Compound & Symmetry & Method & per-atom electron population of the occupied N(2p) states & VBM-referenced center of mass of the occupied N 2p partial DOS [eV] & per-atom electron population of the occupied Cl(3p) states & VBM-referenced center of mass of the occupied Cl 3p partial DOS [eV] \\
\hline
C8H9ClN4O & P-1 & r²SCAN+rVV10 & 3.8 & -5.50 & 5.7 & -1.20 \\